Simulation summary

With DFT-r2SCAN, we obtain for rock-salt YAs (space group Fm-3m) (on the lattice of NpAs) (remark: without LO-TO splitting) a maximum zone-center phonon frequency (no LO-TO splitting) of 165 cm^-1.

Calculations on hexagonal Ga2La (space group P6/mmm) (+2% uniaxial strain along [1-100], other dimensions held) with DFT-HSE06 (remark: without LO-TO splitting) yield a maximum zone-center phonon frequency (no LO-TO splitting) of 243 cm^-1.